First-principles data

SrPdF6 (R-3m) by DFT (PBEsol) (remark: doubtful) => direction-averaged hole mass mh (harmonic mean) 4.553 m0
NiPtO4 (P-3m1), uniaxially strained by -3% along [0001], zero transverse strain by optB88-vdW (remark: doubtful: the gap is so narrow that the bands may be inverted) => direction-averaged hole mass mh (harmonic mean) 2.480 m0
Mg2SnTe4 (I-42m) by DFT (r2SCAN) => direction-averaged hole mass mh (harmonic mean) 0.481 m0, Hill shear modulus 10.59 GPa, VRH Young's modulus 27.33 GPa, stiffness matrix element C11 30.20 GPa, stiffness matrix element C12 12.53 GPa
C18H8S4 (P21/c) by r²SCAN+D3(BJ) => direction-averaged hole mass mh (harmonic mean) 1.350 m0
ordered SnSe0.5Te0.5 (Cm) by r²SCAN+rVV10 => direction-averaged hole mass mh (harmonic mean) 0.164 m0
Zn3Pb5Se4Te4 (Cm) by DFT (r2SCAN) => direction-averaged hole mass mh (harmonic mean) 0.540 m0, optical transition energy (median) 3.692 eV
ordered Mg0.75Zn0.25O (Cmmm), lattice parameters set to Mg3MnO4 values by hybrid DFT (HSE06) (remark: doubtful) => direction-averaged hole mass mh (harmonic mean) 4.102 m0
c-boron phosphide by DFT (PBEsol) => direction-averaged hole mass mh (harmonic mean) 0.277 m0
hexagonal beta-CuCNS by DFT (PBEsol) => direction-averaged hole mass mh (harmonic mean) 0.716 m0
magnesium metagermanate (P21/m) by rev-vdW-DF2 => direction-averaged hole mass mh (harmonic mean) 3.682 m0
Cd6SSeTe4 (P3m1) by DFT (r2SCAN) => direction-averaged hole mass mh (harmonic mean) 0.262 m0
Cd3Sn2SSe4 (R3m) by DFT (PBEsol) (remark: doubtful: the gap is so narrow that the bands may be inverted) => direction-averaged hole mass mh (harmonic mean) 0.714 m0
MgBeSi2As4 (I-4), -3% (001) biaxial strain by DFT (r2SCAN) => direction-averaged hole mass mh (harmonic mean) 0.269 m0, strain energy 14.61 meV atom⁻¹, mean biaxial stress (tension positive) -3.817 GPa
Ba2AgSbO6 (I4/m), +2.4% uniaxial strain along [001], other dimensions held by DFT (PBEsol) (remark: doubtful: two programs disagree under PBEsol) => direction-averaged hole mass mh (harmonic mean) 3.370 m0
C2H6Hg (P21/c) by mTASK (remark: doubtful) => direction-averaged hole mass mh (harmonic mean) 2.634 m0
ordered In0.75Ga0.25Se (P3m1), -1.6% [11-20] uniaxial strain by DFT-LDA => direction-averaged hole mass mh (harmonic mean) 0.119 m0
KBi2NbS6 (C2/m) by DFT (r2SCAN) => direction-averaged hole mass mh (harmonic mean) 0.879 m0
RaSr4O5 (C2/m) by DFT (r2SCAN) => direction-averaged hole mass mh (harmonic mean) 1.962 m0
Rb2NaFeBr6 (Fm-3m), lattice parameters set to Cs2NaFeBr6 values by DFT (r2SCAN) (remark: doubtful) => direction-averaged hole mass mh (harmonic mean) 1.228 m0
C4H5N3O2 (P1), at p = 4 GPa by r²SCAN+D3(BJ) => direction-averaged hole mass mh (harmonic mean) 1.518 m0
LaY3Ge2Mo2O16 (C2), +3% (010) biaxial strain by DFT (r2SCAN) (remark: doubtful) => direction-averaged hole mass mh (harmonic mean) 5.520 m0
CAtN (R3m), lattice parameters set to CIN values by rVV10 => direction-averaged hole mass mh (harmonic mean) 1.177 m0
C6H8N2O2 (P21/c), biaxially strained by +2.4% in the (001) plane, cell otherwise fixed by rVV10 => direction-averaged hole mass mh (harmonic mean) 3.160 m0, strain energy 1.092 meV atom⁻¹, mean biaxial stress (tension positive) 0.751 GPa
ordered Ga0.2Al0.8As (I-4m2), -1% [110] uniaxial strain by r²SCAN+rVV10 => direction-averaged hole mass mh (harmonic mean) 0.269 m0
TlNa4Cl5 (Immm) by DFT (r2SCAN) (remark: doubtful) => direction-averaged hole mass mh (harmonic mean) 0.708 m0
rubidium fluoride (R3m) by DFT-LDA => direction-averaged hole mass mh (harmonic mean) 2.741 m0
CaSnC2O6 (R-3), -1.5% (0001) biaxial strain by DFT (r2SCAN) => direction-averaged hole mass mh (harmonic mean) 2.713 m0, strain energy 2.003 meV atom⁻¹, mean biaxial stress (tension positive) -1.502 GPa
TaNiGa (F-43m) by DFT-LDA (remark: doubtful: the gap is so narrow that the bands may be inverted) => direction-averaged hole mass mh (harmonic mean) 0.171 m0
CH4N2O (Pnma) by rVV10 => direction-averaged hole mass mh (harmonic mean) 3.623 m0
PbHgZn2Se4 (P3m1) by DFT (r2SCAN) => direction-averaged hole mass mh (harmonic mean) 0.671 m0
ilmenite-type zinc metastannate (R-3), -1% [0001] uniaxial strain by DFT (PBEsol) => direction-averaged hole mass mh (harmonic mean) 2.636 m0, strain energy 0.697 meV atom⁻¹, uniaxial stress (tension positive) -1.675 GPa
ordered Ga0.75Al0.125In0.125As0.875Sb0.125 (Cm), uniaxially strained by -1.5% along [001], zero transverse strain by LAK => direction-averaged hole mass mh (harmonic mean) 0.214 m0